Simulation summary

With r²SCAN, we obtain for Ir3RhP8 in P1 a direction-averaged hole mass mh (harmonic mean) of 0.358 m_e, a median optical transition energy E_med of 4.239 eV and a mixing energy relative to RhP2 and IrP2 in the P21/c structure of -0.643 meV/atom.
Calculations on BiLi6O8Ta in Fmm2 with GGA-PBEsol (remark: doubtful) yield a direction-averaged hole mass mh (harmonic mean) of 2.500 m_e.
Calculations on Al2AsGaSb2 in Cm with GGA-PBEsol yield a direction-averaged hole mass mh (harmonic mean) of 0.143 m_e, a GH of 32.59 GPa, an E_VRH of 82.47 GPa, a VRH Poisson's ratio of 0.265 and a theoretical Vickers hardness (Hv, empirical model) of 4.922 GPa.
Calculations on Cd4HgS4Te in Imm2 with r²SCAN (remark: doubtful) yield a direction-averaged hole mass mh (harmonic mean) of 0.278 m_e.
With EV93, we obtain for Cd3S4Se2Zn3 in C2 a direction-averaged hole mass mh (harmonic mean) of 0.414 m_e.
With r²SCAN, we obtain for Cs2Rb2TeSSe4 in Cm a direction-averaged hole mass mh (harmonic mean) of 2.254 m_e and a mixing energy relative to Rb4TeSSe4 and Cs4TeSSe4 in the Cm structure of 5.613 meV/atom.
Calculations on CuInMgTe3 in Cm with r²SCAN (remark: doubtful) yield a direction-averaged hole mass mh (harmonic mean) of 0.302 m_e.
With PBEsol+D3(BJ), we obtain for AlAsGa2InP3 in Pm a direction-averaged hole mass mh (harmonic mean) of 0.217 m_e.
With rev-vdW-DF2, we obtain for As4S3Te3 in Cm (remark: doubtful) a direction-averaged hole mass mh (harmonic mean) of 0.833 m_e.
With GAM, we obtain for As3Be2PSi2 in C2 a direction-averaged hole mass mh (harmonic mean) of 0.261 m_e, a GH of 63.37 GPa, an E_VRH of 149.2 GPa, a highest Γ-point phonon frequency of the simulation cell of 544.5 1/cm, a mixing energy relative to BeSiP2 and BeSiAs2 in the I-42d structure of 6.796 meV/atom and a VRH Poisson's ratio of 0.177.
Calculations on AlBr6GaPb in R3 with optPBE-vdW yield a direction-averaged hole mass mh (harmonic mean) of 1.377 m_e and a mixing energy relative to Ga2PbBr6 and Al2PbBr6 in the R3 structure of -18.77 meV/atom.
Calculations on AgHgPS4 in I-4 with r²SCAN yield a direction-averaged hole mass mh (harmonic mean) of 0.663 m_e.
Calculations on BiGeSbTe4 in Pm with MS1 (remark: doubtful: the gap is so narrow that the bands may be inverted) yield a direction-averaged hole mass mh (harmonic mean) of 0.338 m_e.
With HSE12+SOC, we obtain for a sheet of HgPF6Br in P1 (2 layers) (remark: doubtful) a direction-averaged hole mass mh (harmonic mean) of 1.002 m_e.
With optB88-vdW, we obtain for F3HMg8N4 in R-3m (remark: doubtful) a direction-averaged hole mass mh (harmonic mean) of 0.856 m_e.
With r²SCAN, we obtain for Ba3Nb4O15Sr2 in P3m1 a direction-averaged hole mass mh (harmonic mean) of 1.549 m_e.
Calculations on Rb2HgGeSe4 in I-4 with GGA-PBEsol yield a direction-averaged hole mass mh (harmonic mean) of 0.622 m_e.
With LDA, we obtain for HfO12Pd4Ti in C2/m (remark: doubtful) a direction-averaged hole mass mh (harmonic mean) of 1.226 m_e.
Calculations on a freestanding sheet of S3SbSc in P21/m (2-layer stack) with r²SCAN+D3(BJ) yield a direction-averaged hole mass mh (harmonic mean) of 0.679 m_e.
Calculations on BeS3TeZn3 in R3m with HSE yield a direction-averaged hole mass mh (harmonic mean) of 0.420 m_e and a mixing energy relative to BeZn3Te4 and BeZn3S4 in the P-43m structure of 59.33 meV/atom.
With GGA-PBEsol, we obtain for Al2BiP in I-42d a direction-averaged hole mass mh (harmonic mean) of 0.202 m_e, a GH of 32.64 GPa, an E_VRH of 83.31 GPa, a single-crystal elastic constant C11 of 92.14 GPa, a single-crystal elastic constant C12 of 45.76 GPa and a single-crystal elastic constant C13 of 48.41 GPa.
With r²SCAN, we obtain for F2H2HgMgO2 in Pm (remark: doubtful) a direction-averaged hole mass mh (harmonic mean) of 2.172 m_e.
Calculations on AsGa6NP4 in R3 with r²SCAN+D3(BJ)-ATM yield a direction-averaged hole mass mh (harmonic mean) of 0.376 m_e.
With r²SCAN, we obtain for Ga2Po2Te2Zn in C2 a direction-averaged hole mass mh (harmonic mean) of 0.263 m_e and a mixing energy relative to ZnGa2Po4 and ZnGa2Te4 in the Fmm2 structure of 0.268 meV/atom.